DFT results

| Formula | Case | Functional | Remark | C_Q(⁷¹Ga) [MHz] | Asymmetry parameter of the nuclear quadrupole interaction |
|---|---|---|---|---|---|
| a-InGaO (In:Ga = 1:5) | Ga atom (bonded to 4 O at 1.78 to 1.95 Å), pristine, quenched model 6 | r²SCAN | such values missed their lab check; a learned potential made the glass | 21.2 | 0.82 |